Simulation summary

r²SCAN+rVV10 gives the etch step *Hf + *OH + HI(g) → *Hf-I + H2O(g) (HI turning OH into H2O) on aminated m-HfO2(001) (3.8 bridging NH2/nm², 3.8 bridging OH/nm²) (cell area 1.06 nm²) (remark: not checked against measurements; other bonds change too; the surface is metastable, as it has a lower form) a reverse barrier from the adsorbed products of 1.29 eV and a max_(i<j) (E_j − E_i) along the reaction path, including desorption of 2.40 eV.
transition-state theory on rev-vdW-DF2//r²SCAN+rVV10 predicts that the reaction O-InMe2* + O3 → O-InMe(OOOMe)* (oxidant's insertion; following O-H* + InMe3 → O-InMe2* + CH4; the grafted In is bonded to one O and one OH of the surface) on α-cristobalite SiO2(101) with 4.9 single silanols per nm² (1.63 nm² cell) (remark: not checked against measurements; one determinant describes ozone poorly) has a log10 of the number of barrier crossings per second per free site from the gas at 1 Torr, 400 °C of 4.7.
rev-vdW-DF2//r²SCAN+rVV10 gives MoO2Cl2 adsorbed on a full inhibitor layer of benzaldehyde (bound by benzaldehyde → C7H5O* + ½ H2; 2.0 per nm²) on clean (110) surface of molybdenum (supercell area of 1.54 nm²) (remark: not checked against measurements) a ΔE_ads for the molecularly adsorbed state (negative = stable) of -2.24 eV.
LAK on r²SCAN geometries gives an O atom (bonded to 2 In and 2 Zn; to 2 In and 1 Zn without the defect; 2.93 Å from the defect) at an O vacancy (charge +2; the missing O was bonded to 2 Ga and 1 Zn; nearest metals Ga at 2.1 Å, Zn at 2.2 Å, Ga at 2.6 Å, Zn at 3.0 Å and In at 3.2 Å) in amorphous InGaZnO4 (remark: such values missed their lab check; a learned potential made the glass) a ¹⁷O quadrupole coupling C_Q (eQV_zz/h) of 2.06 MHz.
optB88-vdW//r²SCAN+rVV10 predicts that tetrakis(dimethylamido)titanium adsorbed on a full inhibitor layer of bis(dimethylamino)dimethylsilane (bound by SiMe2(NMe2)2 → SiC6H17N2* + ½ H2; 1.9 per nm²) on clean (0001) surface of ruthenium (supercell area of 1.57 nm²) (remark: not checked against measurements) has a ΔE_ads for the molecularly adsorbed state (negative = stable) of -0.84 eV.
PBEsol on rescaled r²SCAN geometries gives H trapped at a vacancy of Zr in ZrN in Fm-3m (H next to 1 N, including the vacancy's formation, H taken from H2 gas, removed Zr referred to the pure element) (remark: not checked against measurements) a solution energy without ZPE correction of 3.76 eV and a zero-point-corrected dissolution energy (zero-point term from r²SCAN) of 3.91 eV.
r²SCAN+rVV10 gives a single Ru adatom on Cu(111) with Zn in a quarter of its top layer (remark: the added element's arrangement is assumed) a nearest-neighbor Cu distance at the saddle point of the minimum-barrier hop of 2.36 angstrom, a h_TS of the easiest hop (zero at the clean surface's outermost atom) of 1.75 angstrom, a Bader charge at the transition state for the most favourable hop of 0.00 e and an absolute Hirshfeld spin moment of the adatom at the saddle point of the easiest hop of 2.30 μB.
DFT-r2SCAN predicts that an O atom (bonded to 2 Ga and 1 Zn; 3.05 Å from the defect) at an O vacancy (charge +2; the missing O was bonded to 1 In and 2 Ga; nearest metals Ga at 2.3 Å, In at 2.3 Å, Ga at 2.8 Å, Ga at 3.2 Å and Ga at 3.2 Å) in amorphous mixed oxide of indium, gallium and zinc in the atomic proportions 1:3:2 (remark: such values missed their lab check; a learned potential made the glass; the sign means little, as η is near 1) has a ¹⁷O quadrupole coupling C_Q (eQV_zz/h) of 4.39 MHz and a quadrupolar asymmetry of 0.97.
HSEsol gives Mg_Al in theta-Al2O3 (lowest-energy configuration for each charge state) (remark: not checked against measurements) a transition level ε(-/0) measured from the VBM of 0.51 eV, a pressure coefficient of the (0/-1) transition level relative to the valence band maximum of -4 meV/GPa and a d(E_C − E_T)/dp, 0/-1 level of 49 meV/GPa. Measurements on Al2O3 (sapphire, R-3c) find a defect level above the valence band of 0.7 eV (single crystal, for Mg, 220 to 300 K, acceptor, thermal energy to free trapped hole, compensated crystals after UV excitation, thermal recombination kinetics).
optB88-vdW//rev-vdW-DF2 gives the reaction 3 Al3Ti(s) + AlH3(N(CH3)3)(g) → AlN(s) + 3 TiC(s) + 9 Al(s) + 6 H2(g) (remark: this method missed its lab check, putting depositions too far uphill) an electronic energy of reaction of -2.82 eV, a Gibbs free energy of reaction at 200 °C and 1 bar partial pressure of each gas of -6.68 eV, a Gibbs free energy of reaction at 300 °C and 1 bar partial pressure of each gas of -7.26 eV and a Gibbs free energy of reaction at 400 °C and 1 bar partial pressure of each gas of -7.85 eV.
PBEsol on HSE06 geometries gives Ni_i in GaN (charge +1, spin 1/2, about Cs symmetry, nucleus: Ga with 4 N at 1.90 to 2.04 Å and 1 Ni at 2.38 Å, 2.38 Å from the atom with the most spin) an integrated spin magnetization in the atom's Voronoi volume of 0.002 electrons.
r²SCAN + defect scattering theory gives Ru_i in RuAl in #221 (remark: not checked against measurements; may not be converged with the cell's size; a host atom left its site as it relaxed) a residual resistivity per atomic percent in the dilute limit of 21.2 μΩ cm per at.%.